We ran RPBE//r2SCAN+rVV10 on the etch reaction 1/2 Ga2O3(s) + 3 HCl(g) + 2 N2H4(g) → GaCl3(N2H4)2(g) + 1.5 H2O(g) of periodic bulk crystal of Ga2O3 [C2/m] (remark: only r2SCAN+rVV10 has a lab check's verdict) and found that its energy of the overall reaction per atom removed is -2.53 eV. When the [Sn(C2H4NO2)2(OH)2] species in an aqueous medium (octahedral, singlet, ligand bound by 2 amine N and 2 carboxyl O; ligand, in any protonation state: glycinate) is calculated with B3LYP-D4/C-PCM with 12 explicit outer waters, the mean coordination bond length ⟨Sn–O(carboxyl)⟩ is 2.157 Å, the average distance from tin to the coordinated amino nitrogen is 2.197 Å, the mean Sn–O(hydroxido) bond length is 2.026 Å, the number of H-bonds donated by the solute to the outer waters is 5 and the number of H-bonds accepted by the solute from the outer waters is 6. We ran LAK on r2SCAN geometries on an O atom (bonded to 4 In; 2.83 Å from the defect) at an O vacancy (charge +2; the missing O was bonded to 2 In, 1 Ga and 1 Zn; nearest metals In at 2.3 Å, In at 2.6 Å, Zn at 2.7 Å, Ga at 2.7 Å and In at 3.4 Å) in amorphous multicomponent oxide with In, Ga and Zn cations in a mole ratio of 2:3:1 (remark: such values missed their lab check; a learned potential made the glass) and found that its electric quadrupole coupling constant C_Q of the O-17 nucleus is -1.82 MHz. When cleavage of SiH3Cl* into SiH2Cl* + H* on a δ-Ni2Si(100) slab (cell axes b < a < c) terminated by Ni and pre-covered by 13.4 Si per nm² (1.05 nm² cell) is calculated with rev-vdW-DF2 (remark: not checked against measurements; the surface itself rearranges), the reaction energy with each species adsorbed separately is -1.32 eV. We ran RPBE//rev-vdW-DF2 on an adlayer of CN on Al/Cu-terminated θ-CuAl2(101) (1.41 nm² cell) (remark: not checked against measurements; the surface itself rearranges; lies above a mixture of thinner and denser layers in rev-vdW-DF2) and found that its Ē_f per adsorbate (θ = 2.8 nm⁻², zero of energy: CH4(g), NH3(g), H2(g)) is 2.79 eV. We ran transition-state theory on r2SCAN+rVV10 on the reaction O-W(NtBu)2(NMe2)* + H2O → O-W(NtBu)(NHtBu)(NMe2)(OH)* (addition across a double bond; following O-H* + W(NtBu)2(NMe2)2 → O-W(NtBu)2(NMe2)* + HNMe2; the grafted W is bonded to one O of the surface) on low-cristobalite SiO2(101) carrying 4.9 single (Q³) SiOH groups per 100 Å² (1.63 nm² cell) (remark: not checked against measurements) and found that its base-10 logarithm of the forward reaction rate (s⁻¹ per vacant site) for the gaseous reactant at 1 Torr and 400 °C is 4.6, its common logarithm of the rate coefficient in s⁻¹ for reaction from the adsorbed state at T = 100 °C is 8.2, its common logarithm of the rate coefficient in s⁻¹ for reaction from the adsorbed state at T = 200 °C is 9.1, its common logarithm of the rate coefficient in s⁻¹ for reaction from the adsorbed state at T = 300 °C is 9.7 and its common logarithm of the rate coefficient in s⁻¹ for reaction from the adsorbed state at T = 400 °C is 10.1. We ran rev-vdW-DF2 on adsorbed CH2CCHCCH2 → adsorbed CH2CCHCCH + adsorbed H on η2-CuAl(001) with Al/Cu termination, lattice axes labelled so that b < c < a (remark: not checked against measurements) and found that its reaction energy with each species adsorbed separately is 0.55 eV. We ran r²SCAN on orthorhombic Mo2C [Pbcn, #60] (ζ-Fe2N-type structure, axes a < c < b, in shear on (010) along [100], other stresses relaxed) (remark: past the first instability in r2SCAN) and found that its true shear stress τ at γ = 17.5% is 24.3 GPa, its true shear stress τ at γ = 21% is 25.4 GPa, its true shear stress τ at γ = 24.5% is 26.1 GPa and its true shear stress τ at γ = 28% is 25.2 GPa. When N diffusion along the coincidence interface of Ir(111) with two sheets of graphene (matched at 13:16 surface cells, rotated by 13.9°, graphene strained by -0.5% and -0.5%) is calculated with r2SCAN+rVV10 (remark: the same calculation in r2SCAN missed its lab check; an idealized interface), the activation energy for diffusion along [-101] (including any defect formation energy) is 0.96 eV, the activation energy for diffusion along [1-21] (including any defect formation energy) is 0.96 eV, the activation energy difference relative to bulk diffusion, along the easiest direction is -1.32 eV and the ΔQ + E_seg for the direction of lowest activation energy, with ΔQ = Qgb − Q_bulk is -4.35 eV. When 3C-SiC (space group F-43m) doped with 1.5×10²¹ cm⁻³ Mn occupying 3.12% of the Si sites (periodic array of neutral dopants, at the undoped r2SCAN lattice, no spin-orbit coupling) is calculated with r²SCAN (remark: not checked against measurements), the calculated mean energy of the second-lowest majority-spin Mn d level in the gap above the valence band edge is 1.56 eV, the calculated bottom of the second-lowest majority-spin Mn d level in the gap (above the valence band edge) is 1.51 eV, the calculated top of the second-lowest majority-spin Mn d level in the gap (above the valence band edge) is 1.63 eV, the occupancy of the next-to-lowest majority-spin Mn d level within the gap is 2.0 % and the share on Mn of the second-lowest majority-spin Mn d level in the gap is 45 %. When an isolated slab with 6 metal-atom layers built from bulk P42/nmc HfO2 in the (101) orientation (indexed on a 3.6 × 3.6 × 5.2 Å cell, with 2 H2O taken up on each face, doped with 1 Al for Hf and 1 interstitial H per 45 Å² cell, dopants in the outermost cation layer at the face with the lower vacuum level before doping) is calculated with LDA on r2SCAN+rVV10 geometries (remark: the same calculation in r2SCAN+rVV10 missed its lab check; the doped film is only metastable; the doped film is only metastable with the dopants in the middle), the segregation energy E_seg relative to the slab centre (negative = favourable) is -1.196 eV per Al. We ran HSE06 on r2SCAN geometries on a Zn atom (bonded to 4 O; 3.20 Å from the defect) at interstitial H (charge +1; as a hydroxyl; nearest metals Ga at 2.4 Å, Zn at 2.5 Å, Zn at 2.5 Å, Zn at 2.7 Å and Zn at 2.7 Å) in amorphous gallium-zinc oxide (1:2 Ga:Zn) (remark: such values missed their lab check; a learned potential made the glass; includes a lasting rearrangement of the glass; the sign means little, as η is near 1) and found that its QCC C_Q for Zn-67 is -5.1 MHz. When Fe on Si's site in 4H-SiC [P63mc] (on the hexagonal site of Si, net spin 4 μB at charge 0 and 5 μB at charge -1) is calculated with r²SCAN (remark: such energies were too low in their lab check), the vertical transition energy for radiative electron capture, initial charge state 0 is 1.46 eV, the vertical electron photoionization energy of the defect in charge state -1 is 2.03 eV, the vertical emission energy for radiative hole capture at charge state -1 is 0.58 eV and the Franck-Condon photoionization energy for hole release from charge 0 is 1.15 eV. We ran r²SCAN on the antipolar Pbca phase of ZrO2 (clamped to the polar phase's (011) plane at +2% biaxial strain, in its own lowest orientation) (remark: not checked against measurements) and found that its ΔE relative to the polar Pca2_1 film is 5.2 meV per formula unit. We ran r2SCAN ΔSCF on r2SCAN+rVV10 geometries on a Cl atom (in Cl4W; bonded to W, and to Ru of the surface; one of 3 alike) of reacted WCl6 (split into Cl4W (on Ru) and 2 × Cl (on Ru)) on clean (0001) surface of ruthenium (coverage 0.99 per nm²) (remark: not checked against measurements; other products may be lower) and found that its BE(Cl 2p3/2) + Φ(adsorbate-free surface) − BE(Cl 2p3/2, Cl bonded to W in WCl6 gas) is -1.82 eV, its Cl 2p3/2 BE shift, initial-state part (adsorbate-free surface WF added, reference: Cl bonded to W in gas-phase WCl6) is 0.36 eV and its electronic relaxation part of the work-function-corrected chlorine 2p3/2 XPS shift vs. Cl attached to W in WCl6 vapour (Φ of the adsorbate-free surface added) is -2.18 eV. We ran r2SCAN molecular dynamics on one impact of a neutral 5 eV Cl atom on bare Cu(111) slab (incident along the normal, on a line that passes 0.71 Å from Cu at the top and 1.90 Å from Cu at the top, slab at 0 K) (remark: the total energy wasn't well conserved; one trajectory, not a mean) and found that its maximum Cu recoil energy in the slab is 4.53 eV. When (Zn, Si)-codoped Al0.75Sc0.25N in the rocksalt structure (4.17% and 4.17% of cation sites, respectively) (stress-free, one quasi-random Al32Sc12Si2Zn2N48 cell) is calculated with GGA-PBEsol (remark: the same calculation in HSE06 missed its lab check), the calculated E_gap (counting any defect levels) is 1.5 eV. When an O atom (bonded to 2 Ga and 2 Zn at 1.89 to 2.32 Å) in amorphous multicomponent oxide with In, Ga and Zn cations in a mole ratio of 1:3:2 (defect-free, quenched sample 6) is calculated with HSE06 on r2SCAN geometries (remark: such values missed their lab check; a learned potential made the glass), the electric quadrupole coupling constant C_Q of the O-17 nucleus is 3.35 MHz. We ran TASK on r2SCAN geometries on Sb_Zn-doped MgZnO2 (Pmc2_1, 3.12% of Zn sites, 6.6×10^20 cm^-3) (ordered alloy, periodic array of neutral dopants, at the undoped r2SCAN lattice, site symmetry m, no spin-orbit coupling) (remark: the same calculation in HSE06 missed its lab check; another form is close in energy, and other methods may prefer it) and found that its calculated dopant-induced band-gap change ΔEg between host-derived band edges is 0.149 eV. When a Zn atom (bonded to 4 O; 2.02 Å from the defect) at an O vacancy (charge +2; the missing O was bonded to 1 In and 3 Zn; nearest metals Zn at 1.8 Å, Zn at 2.0 Å, In at 2.7 Å, Zn at 2.7 Å and In at 3.3 Å) in amorphous indium-zinc oxide (2:1 In:Zn) is calculated with r²SCAN (remark: not checked against measurements; a learned potential made the glass; without the cell's charged background, about 0.2 eV higher per unit of positive charge; with the core hole its sign may differ), the initial-state Zn 1s core-level shift (CLS) from the mean Zn binding energy in the defect-free film is 0.42 eV and the Zn 1s binding energy shift in the initial-state approximation, relative to the same atom without the defect is 0.08 eV. When a Zn atom (bonded to 4 O; to 3 O without the defect; 3.90 Å from the defect) at interstitial H (charge -1; as H on metal; nearest metals Zn at 1.6 Å, Zn at 1.7 Å, Zn at 3.1 Å, Zn at 3.5 Å and Ga at 3.5 Å) in amorphous gallium-zinc oxide (1:5 Ga:Zn) is calculated with r²SCAN (remark: not checked against measurements; a learned potential made the glass; usually not the lowest form at this charge; includes a lasting rearrangement of the glass; without the cell's charged background, about 0.2 eV higher per unit of positive charge; with the core hole its sign may differ), the initial-state Zn 1s core-level shift (CLS) from the mean Zn binding energy in the defect-free film is -0.15 eV and the Zn 1s binding energy shift in the initial-state approximation, relative to the same atom without the defect is -0.81 eV. We ran HSE06 ΔSCF on an Al atom (bonded to 4 N at 1.89 to 1.91 Å; 3.9 Å from the defect's centre; 1.6 Å into the Al0.25Ga0.75N from the interface at the Ga face (0001) of GaN) at interstitial H (charge +1; 0.2 Å into the Al0.25Ga0.75N from the interface at the Ga face (0001) of GaN) in a stack of pseudomorphic Al0.25Ga0.75N on GaN(0001) (remark: atoms' shifts narrowly missed their lab check; one small model of the interface; the alloy is an ordered stand-in; the frozen core made Al's shifts 12% off in test molecules) and found that its Al 2p binding energy shift with respect to the same atom without the defect is 0.27 eV. We ran r2SCAN+rVV10//rev-vdW-DF2 on the reaction Ir(C2H4)2(acac)* → Ir(CH3C(O)CC(CH3)O)(C2H4)2* + H* on Ir(111) precovered with 7.4 O per nm² (1.61 nm² cell, acac: acetylacetonate) (remark: the same calculation in rev-vdW-DF2 missed its lab check on clean surfaces' barriers; it binds differently on the clean surface) and found that its ΔETS relative to the clean surface (gas-phase reference for both) is 1.57 eV. When a •In≡As2O dangling bond with an added H, near the Al2O3/InAs(001) interface with In termination (0.5 Å into the InAs from interface 2, the lower cation-terminated (001) face of InAs against Al2O3) is calculated with HSE (remark: one site in one model), the net magnetic moment (spin only) in charge state 0 is 0.00 μ_B. We ran r²SCAN on Hf on In's site next to a vacancy of Ga in InGaZnO4 [P2/m] (with its cations ordered, on the In site with 6 O neighbours at a mean 2.19 Å, net spin 3 μB at charge +3 and 2 μB at charge +2) (remark: the same atoms are lower as another defect; the spin is unsure; one charge would lose its carrier to a band; such values missed their lab check) and found that its ΔE_rel at q = +3, initial geometry q = +2 is 0.58 eV. We ran ωB97X-D3(BJ) on gaseous Ge(OH)(iPr-amd)⁺ (doublet, cation of: (N,N'-diisopropylacetamidinato)(hydroxo)germanium) and found that its Hirshfeld charge on Ge is 0.59 e, its net Hirshfeld charge of the hydroxide ligand is -0.08 e, its net Hirshfeld charge of the N,N'-di(isopropyl)acetamidinato ligand is 0.49 e, its Ge Hirshfeld spin population is 0.64, its Hirshfeld spin population of the OH ligand is 0.15 and its Hirshfeld spin population on the N,N'-diisopropylacetamidinato ligand is 0.21. We ran HSE on a complex of an Al-for-Ge substitution and a F-for-O substitution in rutile GeO2 (in its lowest form at each charge) (remark: not checked against measurements) and found that its formation energy relative to the unstrained crystal at -1.5% hydrostatic volume strain, defect charge 0 is 17 meV, its formation energy relative to the unstrained crystal at +1.5% hydrostatic volume strain, defect charge 0 is -21 meV, its formation enthalpy change of the defect in charge state 0 with -2% equibiaxial strain in the (001) plane is 46 meV, its formation enthalpy change of the defect in charge state 0 with +2% equibiaxial strain in the (001) plane is -86 meV, its strain-induced shift in formation energy for charge state q = 0, uniaxial stress along [100], ε = -1% is 8 meV and its strain-induced shift in formation energy for charge state q = 0, uniaxial stress along [100], ε = +1% is -10 meV. When a complex of a La-for-Hf substitution and an Y-for-Hf substitution in baddeleyite-type HfO2 (charge -1, spin 1/2, about C1 symmetry, nucleus: Hf with 7 O at 2.01 to 2.33 Å, 2.06 Å from the atom with the most spin) is calculated with HSE (remark: this charge is never the stable one; the isotropic part lacks core polarization), the ¹⁷⁷Hf Fermi contact hyperfine interaction is -25.3 MHz and the axial part (A∥ − A_iso)/2 of the ¹⁷⁷Hf hyperfine tensor is -1.07 MHz. We ran G₀W₀@r2SCAN + r2SCAN relaxation energies on a Se-for-O substitution in rhombohedral YOF [R-3m, #166] (remark: the carriers may be the host's own; a charge may not be stable; the host's gap may be too narrow; the carriers probably lie mostly on the host's atoms; not converged with the cell's size; not checked against measurements) and found that its (0/1-) charge transition level above the VBM is 6.75 eV. We ran r2SCAN+rVV10 on a single Cu adatom on the Al(111) surface alloy with 25 at.% In in the outermost layer (remark: this method missed its lab check on metal adatoms; the adatom is metastable, as it's lower once it enters or rearranges the surface; the added element's arrangement is assumed) and found that its Ead, free-atom reference (negative for exothermic adsorption) is -3.382 eV. When gaseous VOBr3 (name: tribromooxovanadium) is calculated with binary-encounter-Bethe (BEB) theory on G0W0 levels//ωB97X-D3(BJ) (remark: not checked against measurements), the total electron ionization cross section at 12 eV is 0.431 Å², the total electron ionization cross section at 15 eV is 3.03 Å², the total electron ionization cross section at 20 eV is 7.31 Å², the total electron ionization cross section at 30 eV is 12.5 Å², the total electron ionization cross section at 50 eV is 16.3 Å² and the total electron ionization cross section at 70 eV is 16.9 Å². We ran PBEsol ΔSCF on HSE06 geometries on an O atom (bonded to 3 Al at 1.73 to 2.04 Å; 5.0 Å from the defect's centre; 4.3 Å into the amorphous Al2O3 from the interface) at an O vacancy (charge 0; 0.4 Å into the amorphous Al2O3 from the interface) in a stack of amorphous In3GaZn2O8 capped with amorphous Al2O3 (remark: atoms' shifts narrowly missed their lab check; one small model of the interface) and found that its O 1s binding energy shift with respect to the same atom without the defect is 0.11 eV, its contribution of initial-state effects to the oxygen 1s XPS shift compared with the same atom without the defect is 0.08 eV and its contribution of final-state screening to the oxygen 1s XPS shift compared with the same atom without the defect is 0.03 eV.